DFT results

At the optB88-vdW, Reuss's bound, as under hydrostatic pressure level, Ca(OH)2 (P-3m1) shows a bulk modulus of 35 GPa. In experiments on it, the bulk modulus is 33 GPa.